Simulation summary

melt-quenched amorphous InGaZnO4 (quench rate 270 K/ps), O atom (bonded to 4 Zn; 3.76 Å from the defect) at interstitial H (charge -1; as H on metal; nearest metals Zn at 1.7 Å, In at 1.8 Å, Zn at 2.9 Å, Ga at 3.2 Å and In at 3.4 Å)
functional: r2SCAN meta-GGA
remark: such values missed their lab check; a learned potential made the glass; usually not the lowest form at this charge; includes a lasting rearrangement of the glass
quadrupole coupling C_Q of ¹⁷O: 1.80 MHz
field-gradient asymmetry η: 0.50